Computed values

Task: estimate the transition-state theory on ωB97M-V//r²SCAN+rVV10 result for B2H6 adsorbed on dried a-SiO₂ with strained, exposed Si sites and 1.4 free OH/nm² (1.45 nm² surface unit cell, gas-phase pressure of 10 Pa) (remark: not checked against measurements; one patch of a glass that a learned potential made; the slab has a lower form).
Answer: log10 of the equilibrium fractional coverage by the intact molecule at 250 °C, ignoring reactions -6.8